m-hafnium oxide, complex of an Al dopant on a Hf site and a W dopant on a Hf site, charge 0, spin 1/2, about C1 symmetry, nucleus: Hf with 7 O at 2.02 to 2.24 Å, 3.38 Å from the atom with the most spin; r2SCAN on HSE06 geometries (remark: hardly checked against measurements for such a metal; the isotropic part lacks core polarization); ¹⁷⁷Hf Fermi contact hyperfine interaction: 30.5 MHz; axial part (A∥ − A_iso)/2 of the ¹⁷⁷Hf hyperfine tensor: 0.95 MHz